Simulation summary

Calculations on the titanium–bismuth neutral-atom pair in isolation (lowest electronic state found) with scalar-relativistic r2SCAN yield an energy difference ΔE between the second-lowest and lowest electronic configurations found at a separation of 0.3 Å of 0.34 eV, an energy difference ΔE between the second-lowest and lowest electronic configurations found at a separation of 0.6 Å of 0.90 eV, an energy difference ΔE between the second-lowest and lowest electronic configurations found at a separation of 0.8 Å of 0.82 eV, an energy difference ΔE between the second-lowest and lowest electronic configurations found at a separation of 0.9 Å of 0.50 eV, an energy difference ΔE between the second-lowest and lowest electronic configurations found at a separation of 1.1 Å of 0.90 eV and an energy difference ΔE between the second-lowest and lowest electronic configurations found at a separation of 1.2 Å of 0.37 eV.
With rev-vdW-DF2, we obtain for the band of the S-H stretch of SH bonded to Zn (mixed with the S-H stretch of SH2 bonded to Zn; the higher in wavenumber of 2 such; one mode per cell) on zinc-blende ZnS(110) with 1 ML of H2S (one per surface Zn), one-third dissociated into SH and H (1.2 nm² cell) (remark: not checked against measurements) an absolute IR intensity A per cell (E-field perpendicular to the surface) of 0.2 km/mol.
With r2SCAN+rVV10, we obtain for MoCl5 adsorbed on a full inhibitor layer of acetic acid (bound by AcOH + OH* → C2H3O2* + H2O; 3.4 per nm²), less one molecule per cell, on a-SiO2 slab with 4.1 surface OH per nm² (1.45 nm² cell) (remark: not checked against measurements; one patch of a glass that a learned potential made; the slab has a lower form) an adsorption energy for molecular (undissociated) adsorption, negative if favorable of -1.14 eV.
Calculations on the reaction [C4H9S]* + Hf(NMe2)4 → NMe2* + [C4H9S]Hf(NMe2)3 (Hf(NMe2)4 = tetrakis(dimethylamido)hafnium) at a full inhibitor layer of butanethiol (bound by BuSH + OH* → C4H9S* + H2O; 5.2 per nm²), less one molecule per cell, on a-InGaZnO4 slab with 6.9 surface OH per nm² (1.16 nm² cell, gas at 10 Pa) with transition-state theory on r2SCAN+rVV10 (remark: not checked against measurements; from a constrained structure, not a true saddle; one patch of a glass that a learned potential made; the slab has a lower form; with estimated vibrations) yield a log10(r_net / s⁻¹) per site at 150 °C, competing reactions neglected of -16.7, a log10(r_net / s⁻¹) per site at 250 °C, competing reactions neglected of -14.5 and a log10(r_net / s⁻¹) per site at 350 °C, competing reactions neglected of -13.0.